Calculated properties

formula & space group & method & remark & result \\
\hline
Sr2AgP & R-3m & DFT (PBEsol) & doubtful: two programs disagree under PBEsol & hole effective mass (harmonic mean over directions) 2.224 m_e \\
BaPdH2 & R-3m, no. 166 & DFT (PBEsol) & - & hole effective mass (harmonic mean over directions) 0.386 m_e; Hill-averaged shear modulus GH 7.43 GPa; Hill Young's modulus EH 20.63 GPa; elastic modulus C11 61.78 GPa; elastic modulus C12 30.62 GPa \\
Cd3Be4S6Se & R3m & r2SCAN meta-GGA & - & hole effective mass (harmonic mean over directions) 0.690 m_e \\
Na2H2I3Br & Fmm2 & DFT-LDA & doubtful & hole effective mass (harmonic mean over directions) 0.659 m_e \\
Al2B6N5P3 & P3m1, no. 156 & TASK & - & hole effective mass (harmonic mean over directions) 0.325 m_e \\
Ga6P3As2Sb & P-4m2, no. 115 & DFT (PBEsol) & - & hole effective mass (harmonic mean over directions) 0.129 m_e; Hill-averaged shear modulus GH 44.54 GPa; Hill Young's modulus EH 110.9 GPa; elastic modulus C11 141.1 GPa; elastic modulus C12 25.28 GPa \\
CsKRb2Li4Te4 & I4mm & DFT (PBEsol) & doubtful & hole effective mass (harmonic mean over directions) 0.761 m_e \\
Cs3KAg2Sb2 & Pm, no. 6 & DFT (PBEsol) & - & hole effective mass (harmonic mean over directions) 1.655 m_e; Hill-averaged shear modulus GH 6.60 GPa; Hill Young's modulus EH 17.43 GPa; maximum zone-centre phonon frequency ω_max of the modelled cell 193.8 1/cm; excess enthalpy over a mechanical mixture of Cmcm K2AgSb and Cmcm Cs2AgSb 8.573 meV/atom; isotropic Poisson ratio (VRH) 0.321 \\